crystal & space group & case & theory & remark & result \\
\hline
Rh$_3$Pt$_5$ & I4/mmm & Zn replacing Pt (ZnPt) (next to 6 Pt and 6 Rh), substitution level 1/20 & r2SCAN & - & mean density of states in a window of roughly ±0.4 eV centred on E$_F$ 1.421 states/eV per atom \\
AgInSeTe & R3m & - & r²SCAN+SOC & - & mean density of states in a window of roughly ±0.4 eV centred on E$_F$ 0.237 states/eV per atom \\
Ag$_8$Sn$_3$ & C2/m & Sb replacing Sn (SbSn) (next to 11 Ag and 1 Sn), substitution level 1/9 & PBEsol & - & mean density of states in a window of roughly ±0.4 eV centred on E$_F$ 0.314 states/eV per atom \\
Ba$_3$AuAg$_3$ & C2/m & - & rMS-RPBEl & - & mean density of states in a window of roughly ±0.4 eV centred on E$_F$ 0.597 states/eV per atom \\
PdNi$_7$GeSi$_7$ & Pm & neutral Si vacancy (VSi) (site 3 of 7), 32 atoms/cell & rev-vdW-DF2 & - & mean density of states in a window of roughly ±0.4 eV centred on E$_F$ 0.311 states/eV per atom \\
Ni$_2$SbTe$_3$ & P-3m1 & Ga replacing Ni (GaNi) (next to 6 Te), substitution level 1/12 & r2SCAN & - & mean density of states in a window of roughly ±0.4 eV centred on E$_F$ 0.479 states/eV per atom \\
CaMgSb & I4/mmm & Hf replacing Ca (HfCa), substitution level 1/18 & PBEsol & - & mean density of states in a window of roughly ±0.4 eV centred on E$_F$ 0.249 states/eV per atom \\
Y$_3$Pt$_2$Ni & P4/mmm & - & HISS & - & mean density of states in a window of roughly ±0.4 eV centred on E$_F$ 0.452 states/eV per atom; VRH shear modulus G 44.18 GPa; isotropic Young's modulus in the Voigt–Reuss–Hill (VRH) scheme 116.4 GPa; second-order elastic constant C$_{11}$ 182.1 GPa; second-order elastic constant C$_{12}$ 65.03 GPa; second-order elastic constant C$_{13}$ 69.82 GPa \\
Sr2Rh4Ga3Sn & P-4m2 & neutral Sn-on-Ga antisite (4-fold site), 30-atom cell & PBEsol & - & mean density of states in a window of roughly ±0.4 eV centred on E$_F$ 0.467 states/eV per atom \\
HfTa$_3$V$_8$ & P3m1 & Bi replacing Ta (Bi$_{Ta}$) (next to 4 Ta and 12 V), with 16.7% bismuth & r2SCAN & - & mean density of states in a window of roughly ±0.4 eV centred on E$_F$ 1.166 states/eV per atom \\
TaPt14Cu & P4/mmm & - & HSE06 & - & mean density of states in a window of roughly ±0.4 eV centred on E$_F$ 0.739 states/eV per atom; VRH shear modulus G 73.37 GPa; isotropic Young's modulus in the Voigt–Reuss–Hill (VRH) scheme 201.6 GPa; second-order elastic constant C$_{11}$ 429.3 GPa; second-order elastic constant C$_{12}$ 160.1 GPa; second-order elastic constant C$_{13}$ 215.0 GPa \\
CrRh$_3$ & Pm-3m & - & mTASK & - & mean density of states in a window of roughly ±0.4 eV centred on E$_F$ 0.924 states/eV per atom; electron spin polarization in an energy window around E$_F$ 27.60 %; max. atomic spin moment m$_s$ 3.445 Bohr magnetons \\
Hf$_2$S (dihafnium sulfide) & P6$_3$/mmc & Ir replacing Hf (IrHf), substitution level 1/16 & r2SCAN & - & mean density of states in a window of roughly ±0.4 eV centred on E$_F$ 0.406 states/eV per atom \\
VCo$_2$Pt & R-3m & neutral Co on the Pt site (Co$_{Pt}$), 36 atoms/cell & vdW-DF2 & doubtful & mean density of states in a window of roughly ±0.4 eV centred on E$_F$ 0.825 states/eV per atom; electron spin polarization in an energy window around E$_F$ -17.71 %; total spin magnetic moment of the cell 8.709 Bohr magnetons; max. atomic spin moment m$_s$ 0.727 Bohr magnetons \\
CoAlF6 & R-3 & - & PBEsol & - & mean density of states in a window of roughly ±0.4 eV centred on E$_F$ 0.478 states/eV per atom; electron spin polarization in an energy window around E$_F$ -99.55 %; max. atomic spin moment m$_s$ 3.105 Bohr magnetons \\
HfPt$_6$Ag & P4/mmm & - & optPBE-vdW & - & mean density of states in a window of roughly ±0.4 eV centred on E$_F$ 0.782 states/eV per atom \\